According to BEEF-vdW, WMo2Cr (F-43m) has a ΔEf of 0.06 eV per atom.
At the HSE06 level, CuInSn (Ima2) shows a ΔEf of 0.00 eV per atom.
At the GAM level, TiSi2-type TiGe2 shows a ΔEf of -0.52 eV per atom.
According to PBEsol, SrCF (C2/m) has a ΔEf of -1.93 eV per atom.
According to vdW-DF-cx, Sn2SiC (P3m1) (remark: doubtful: it includes the strain energy of another functional's geometry) has a ΔEf of 0.40 eV per atom.
According to LDA, NbRu2In (Fm-3m) has a ΔEf of -0.23 eV per atom.
At the rev-vdW-DF2 level, ordered Na0.4K0.6Br (C2/m) (remark: doubtful: it includes the strain energy of another functional's geometry) shows a ΔEf of -1.96 eV per atom.
At the PBEsol level, Bi2InS4Cl (C2/m) shows a ΔEf of -0.60 eV per atom.